Computed values

Crystal	Space group	Theory	Remark	Energy per atom referenced to the Pmm2-ordered phase with 29% unlike pairs [meV per atom]
In4NP2As	C2	hybrid DFT (HSE06)	doubtful: it includes the strain energy of another functional's geometry	-28.66